DFT results

HSE06 on r²SCAN geometries gives an O atom (bonded to 1 Ga and 2 Zn at 1.82 to 1.98 Å) in amorphous InGaZnO_x (In/Ga/Zn molar ratio 4/2/3) (defect-free, quenched sample 5) (remark: such values missed their lab check; a learned potential made the glass) a NQCC C_Q for ¹⁷O of 6.30 MHz.

PBEsol on r²SCAN geometries gives Ti on Hf's site (2.1 Å into the amorphous HfO2 from the electrode's outer plane; nearest its centre are Ti at 0.0 Å, O at 1.9 Å and O at 2.0 Å) in a stack of a-HfO2/a-SiO2 between TiN(001) electrodes with 1.7 extra O atoms per nm² (remark: atoms' shifts narrowly missed their lab check; one small model of the interface; includes a wider rearrangement of the stack) a defect-induced initial-state N 1s core-level shift for one atom 3.5 Å from the defect center of -0.11 eV, a defect-induced initial-state Hf 4f core-level shift for one atom 3.6 Å from the defect center of -0.16 eV and a defect-induced initial-state N 1s core-level shift for one atom 3.6 Å from the defect center of -0.03 eV.

HISS gives the Y_{Al}–V_{Al} center in wurtzite aluminium nitride (P6_3mc, hexagonal) (net spin 1 μB at charge -2 and 0 μB at charge -3, in a metastable form at charge -2) (remark: such barriers missed their lab check, and real ones can be far lower) a classical barrier for electron capture at charge state -2 (configuration-coordinate diagram) of 1.84 eV, an activation barrier for capture of an electron at charge -2, Marcus model of 1.68 eV and a Marcus barrier for hole capture in charge state -3 of 1.29 eV.

r²SCAN ΔSCF on r²SCAN+rVV10 geometries predicts that a surface Zr atom (bonded to 6 O, and to Cl of the adsorbate; 1.0 Å below the adsorbate-free surface's top heavy atom; one of 2 alike) beside intact adsorbed MoO2Cl2 on bare (-111) surface of monoclinic ZrO2 (coverage 0.75 per nm²) (remark: its lab check passed, but had no case like this; at best metastable, as a reacted form is lower; less sure for a transition metal in a compound) has a binding energy offset of the zirconium 3d5/2 photoemission peak from the substrate's own peak of 0.06 eV, an initial-state contribution to the Zr 3d5/2 core-level shift relative to the substrate peak of 0.04 eV and a Zr 3d5/2 final-state shift vs. the substrate line of 0.02 eV.

rev-vdW-DF2 predicts that CH3NCH2CHN(CH2)CH3 on Co/Si-terminated CoSi(100) (remark: this method missed its lab check) has a formation energy referenced to gas-phase CH4, NH3 and H2 of 4.18 eV.

HSE06 predicts that P on Si's site next to interstitial H in α-quartz SiO2 (P3221) (charge +1, spin 1/2, about C1 symmetry, nucleus: H with 1 O at 0.96 Å, part of the defect, 3.22 Å from the atom with the most spin) (remark: this charge is never the stable one) has a ¹H isotropic hyperfine coupling constant of -0.02 MHz, an axial component b of the ¹H hyperfine tensor (with A∥ = a + 2b) of 1.31 MHz and a ∫(ρ↑ − ρ↓) dV over the atom's Voronoi cell of 0.001 electrons.

LC-ωPBE-D3(BJ)/SMD//B3LYP-D4 gives the aqueous B(OH)2-OB(OH)2 + HF + H3O⁺ reaction (B–O cleavage, B2O3 cluster model) (3 further explicit waters, etchant at 1 mol/L, its parts already together, associative path) (remark: this method missed its lab check) a Gibbs free energy of association of the separated reactants into the reactant complex at 25 °C of 33.3 kJ/mol, a free energy of TS1 with respect to the isolated reactants at 25 °C (B–F formation with 3 H transfers) of 55.3 kJ/mol, a ΔG(INT1, adduct) at 25 °C relative to separated reactants of 15.5 kJ/mol, a ΔG of the second intermediate vs. separated reactants (adduct, 25 °C) of 26.5 kJ/mol, a G(TS3, B-O breaking) − ΣG(isolated reactants) at 25 °C of 39.4 kJ/mol and a ΔG of the product complex vs. separated reactants (25 °C) of 17.0 kJ/mol.

LAK with a full core hole on r²SCAN geometries predicts that an O atom (neighbours Ga at 1.82 Å (which has 4 O), Zn at 1.95 Å (4 O), Zn at 1.99 Å (4 O); 2.77 Å from the defect) at an O vacancy (charge +2; the missing O was bonded to 1 In, 2 Ga and 1 Zn; nearest metals Zn at 2.3 Å, In at 2.6 Å, Ga at 2.8 Å, Ga at 2.9 Å and Ga at 3.1 Å) in amorphous InGaZnO_x (In/Ga/Zn molar ratio 1/3/6) (1 eV broadening, energy scale calibrated to ZnO's measured peak) (remark: not checked against measurements; a learned potential made the glass) has a σ_peak (O K-edge absorption, 1st of 2 peaks) of 1.04 Mb and an O K-edge XAS intensity at the top of peak 2 of 2 (as a cross section) of 0.39 Mb.

HSE06 (partly with r²SCAN force constants) + T-matrix and Boltzmann transport gives P on C's site in 4H-SiC (P63mc) (4H polytype, quasi-cubic (k) C site, charge +1, no free-carrier scattering, 1e20 defects/cm³) (remark: the same calculation in r2SCAN missed its lab check on dopants that give free carriers) an average phonon-defect scattering rate at 2 THz due to the mass difference only of 0.034 ns⁻¹, an average phonon-defect scattering rate at 3 THz due to the mass difference only of 0.18 ns⁻¹, an average phonon-defect scattering rate at 4 THz due to the mass difference only of 0.65 ns⁻¹, an average phonon-defect scattering rate at 6 THz due to the mass difference only of 5.1 ns⁻¹, an average phonon-defect scattering rate at 8 THz due to the mass difference only of 26 ns⁻¹ and an average phonon-defect scattering rate at 12 THz due to the mass difference only of 17 ns⁻¹.

transition-state theory on ωB97M-V//r²SCAN+rVV10 gives the reaction O-H* + Hf(NO3)4 → O-Hf(NO3)3* + HNO3 on amorphous WO3 with 4.1 OH/nm² (model of the native oxide on W) (1.46 nm² cell, gas at 10 Pa) (remark: r2SCAN+rVV10 missed its lab check on sticking probabilities; a higher saddle may lie on the way; an upper limit; no saddle was found; one patch of a glass that a learned potential made; the path is probably at a poor site) a log10(r_net / s⁻¹) per site at 150 °C, competing reactions neglected of 4.1, a log10(r_net / s⁻¹) per site at 250 °C, competing reactions neglected of 4.0, a log10(r_net / s⁻¹) per site at 350 °C, competing reactions neglected of 4.0 and a log10(r_net / s⁻¹) per site at 450 °C, competing reactions neglected of 3.9.

CCSD(T)//ωB97X-D3(BJ) gives dissociative electron attachment to gas-phase CF3CH=CHCF3 forming CF3CHCCF3⁻ + H (parent molecule: (E)-1,1,1,4,4,4-hexafluoro-2-butene) (remark: not checked against measurements) a thermodynamic threshold (T = 0 K) of 2.15 eV.

HSE06 gives ZrO2 (polar orthorhombic, Pca2_1) co-doped with Gd on 3.12% and Sc on 3.12% of cation sites, with charge-compensating vacancies on 1.56% of the O sublattice (stress-free, one quasi-random Zr30GdScO63 cell) an average clamped static dielectric constant of 24.7, a low-frequency dielectric constant along [100], the long axis, at constant strain of 20.8, an ε_b at fixed strain (static) of 26.2 and a clamped static relative permittivity along the polar axis c of 27.1.